Simulation summary

amorphous Al<sub>2</sub>O<sub>3</sub> surface with an OH density of 7.2 nm⁻², reaction OH* + pyrrole → NC4H4* + H2O, cell footprint 1.11 nm²
functional: rev-vdW-DF2//r²SCAN+rVV10
remark: r2SCAN+rVV10 missed its lab check on barriers; one patch of a glass that a learned potential made; other bonds change too; the slab has a lower form
TS energy relative to separated reactants: 0.17 eV

clean (110) surface of molybdenum, reaction MoO2Cl2 → MoO2Cl* + Cl* at a full inhibitor layer of ethanol (bound by EtOH → C2H5O* + ½ H2; 5.9 per nm²), less one molecule per cell,, cell footprint 1.54 nm²
functional: rev-vdW-DF2//r²SCAN+rVV10
remark: not checked against measurements; an unconfirmed saddle; the reference layer relaxed to a lower form
TS energy relative to separated reactants: -3.82 eV
activation barrier relative to the adsorbed state: -0.01 eV

clean (0001) surface of ruthenium, reaction Hf(OtBu)4 → C16H35HfO4* + H* (by C-H scission; Hf(OtBu)4 = tetrakis(tert-butoxo)hafnium) at a full inhibitor layer of bis(dimethylamino)dimethylsilane (bound by SiMe2(NMe2)2 → SiC6H17N2* + ½ H2; 1.9 per nm²), less one molecule per cell,, cell footprint 1.57 nm²
functional: r²SCAN+rVV10
remark: not checked against measurements
TS energy relative to separated reactants: -0.63 eV
activation barrier relative to the adsorbed state: 0.80 eV
inhibitor-induced shift in transition-state energy (inhibited minus uninhibited surface, each at its best site): 1.68 eV
reaction energy from the separated reactants to the adsorbed products: -1.44 eV

phosphosilicate glass with one P to eight Si (modelled as Si32P4O74), reaction Si-O + H2 → Si-H + H-O of one molecule with one Si-O bond, at one 1.63 Å bond picked as typical, with the attacked Si bonded to 4 O, and the leaving O to 2 Si at an angle of 130° to the bond
functional: PBE0-D3(BJ) on r²SCAN+rVV10 geometries
remark: barely checked against measurements; the glass is a bond-switching model; probably about 0.2 eV too low, to judge by coupled cluster on molecules
saddle-point energy (isolated molecule + pristine glass taken as zero): 2.66 eV
activation energy relative to the molecule's lowest-energy state next to the bond: 2.79 eV

model native oxide of W: a-WO<sub>3</sub>, 4.1 OH nm⁻², reaction O-[C3H9Si]* + MoO2Cl2 → O-MoOCl2(O[C3H9Si])* at a full inhibitor layer of (dimethylamino)trimethylsilane (bound by SiMe3(NMe2) + H* → SiC3H9* + C2H7N; 2.7 per nm²), less one molecule per cell,, cell footprint 1.46 nm²
functional: optB88-vdW//r²SCAN+rVV10
remark: not checked against measurements; one patch of a glass that a learned potential made
TS energy relative to separated reactants: 0.62 eV
activation barrier relative to the adsorbed state: 1.44 eV
reaction energy from the separated reactants to the adsorbed products: -0.84 eV

amorphous SiO2 with 4.1 OH per nm², reaction O-H* + Ru(acac)3 → O-Ru(acac)2* + Hacac (Ru(acac)3 = tris(acetylacetonato)ruthenium) at a full inhibitor layer of acetic acid (bound by AcOH + OH* → C2H3O2* + H2O; 3.4 per nm²), 1.45 nm² cell
functional: rev-vdW-DF2//r²SCAN+rVV10
remark: not checked against measurements; an unconfirmed saddle; one patch of a glass that a learned potential made; the slab has a lower form
TS energy relative to separated reactants: 1.38 eV

clean (111) surface of copper, reaction RuO4 → RuO4* (between the inhibitors) at a full inhibitor layer of 1-hexyne (bound by BuCCH → C6H9* + ½ H2; 6.1 per nm²), cell footprint 1.48 nm²
functional: rev-vdW-DF2//r²SCAN+rVV10
remark: not checked against measurements; the inhibitors move aside, over an unknown barrier; the top may be a constrained point on the way into the layer
TS energy relative to separated reactants: 0.52 eV

bare W(110), reaction [CH2O]* + Mo(cht)(CO)3 → [CH2O]Mo(cht)(CO)2* + CO (Mo(cht)(CO)3 = tricarbonyl(cycloheptatriene)molybdenum) at a full inhibitor layer of trimethoxy(propyl)silane (bound by Si(nPr)(OMe)3 → SiC5H13O2* + CH2O* + ½ H2; 2.0 per nm²), 1.48 nm² cell
functional: r²SCAN+rVV10
remark: not checked against measurements; from a constrained structure, not a true saddle; the constraint may raise the top
TS energy relative to separated reactants: 1.58 eV
activation barrier relative to the adsorbed state: 2.46 eV

amorphous HfO<sub>2</sub> surface with an OH density of 6.7 nm⁻², reaction O-H* + HfCp(NMe2)3 → O-Hf(NMe2)3* + CpH (HfCp(NMe2)3 = (cyclopentadienyl)tris(dimethylamido)hafnium), cell footprint 1.19 nm²
functional: ωB97M-V//r²SCAN+rVV10
remark: r2SCAN+rVV10 missed its lab check on barriers; a higher saddle may lie on the way; crowded by its periodic images; one patch of a glass that a learned potential made; other bonds change too
TS energy relative to separated reactants: -0.35 eV

a-Si<sub>3</sub>N<sub>4</sub> with 4.3 NH<sub>2</sub>/nm² and 4.3 NH/nm², reaction Ru(tmm)(CO)3 → Ru(tmm)(CO)2* + CO (Ru(tmm)(CO)3 = tricarbonyl(trimethylenemethane)ruthenium) at a full inhibitor layer of trichloro(propyl)silane (bound by Si(nPr)Cl3 + H* → SiC3H7Cl2* + HCl; 2.6 per nm²), cell footprint 1.16 nm²
functional: r²SCAN+rVV10
remark: not checked against measurements; a higher saddle may lie on the way; from a constrained structure, not a true saddle; its edge-sharing tetrahedra may be unusually reactive; one patch of a glass that a learned potential made; the slab has a lower form
TS energy relative to separated reactants: 1.92 eV
activation barrier relative to the adsorbed state: 2.54 eV
inhibitor-induced shift in transition-state energy (inhibited minus uninhibited surface, each at its best site): 1.00 eV

pristine TiN(100), reaction Ru(tmm)(CO)3 → Ru(tmm)(CO)2* + CO* (Ru(tmm)(CO)3 = tricarbonyl(trimethylenemethane)ruthenium) at a full inhibitor layer of butanethiol (bound by BuSH → C4H9S* + ½ H2; 5.6 per nm²), less one molecule per cell,, cell footprint 1.78 nm²
functional: r²SCAN+rVV10
remark: not checked against measurements; a structure isn't fully relaxed; from a constrained structure, not a true saddle; the inhibitors move aside, over an unknown barrier; the reference layer relaxed to a lower form; the true top may be higher
TS energy relative to separated reactants: 2.19 eV
activation barrier relative to the adsorbed state: 2.64 eV
inhibitor-induced shift in transition-state energy (inhibited minus uninhibited surface, each at its best site): 2.96 eV

hydroxylated m-ZrO<sub>2</sub>(-111) surface (4.5 bridging OH/nm²), reaction O-H* + MoCl5 → O-MoCl4* + HCl at a full inhibitor layer of (dimethylamino)trimethylsilane (bound by SiMe3(NMe2) + H* → SiC3H9* + C2H7N; 3.0 per nm²), less one molecule per cell,, cell footprint 1.33 nm²
functional: HSE06-D3(BJ)//r²SCAN+rVV10
remark: not checked against measurements; from a constrained structure, not a true saddle
TS energy relative to separated reactants: -2.01 eV
activation barrier relative to the adsorbed state: 0.32 eV
inhibitor-induced shift in transition-state energy (inhibited minus uninhibited surface, each at its best site): 0.43 eV

vitreous HfSiO<sub>4</sub>, reaction Hf-O + H2O → Hf-OH + H-O of one molecule with one Hf-O bond, one representative bond of length 2.24 Å between the attacked Hf (bound to 6 O) and the departing O (bound to 1 Si and 2 Hf, at 104° and 127° to the bond)
functional: PBE0-D3(BJ) on r²SCAN+rVV10 geometries
remark: barely checked against measurements; a learned potential made the glass; other bonds change too; probably about 0.2 eV too low, to judge by coupled cluster on molecules; the search is unsure in glasses with a metal; the attacked bond doesn't fully break
saddle-point energy (isolated molecule + pristine glass taken as zero): 0.40 eV

disordered RuO<sub>2</sub> layer on Ru(0001), with 3.8 OH per nm² (a model of ruthenium's native oxide), reaction Ru(tmm)(CO)3 → Ru(tmm)(CO)2* + CO (Ru(tmm)(CO)3 = tricarbonyl(trimethylenemethane)ruthenium) at a full inhibitor layer of bis(dimethylamino)dimethylsilane (bound by SiMe2(NMe2)2 + H* → SiC4H12N* + C2H7N; 1.9 per nm²), less one molecule per cell,, cell footprint 1.57 nm²
functional: r²SCAN+rVV10
remark: not checked against measurements; an unconfirmed saddle; one patch of a glass that a learned potential made
TS energy relative to separated reactants: 0.80 eV
activation barrier relative to the adsorbed state: 1.73 eV
inhibitor-induced shift in transition-state energy (inhibited minus uninhibited surface, each at its best site): 0.48 eV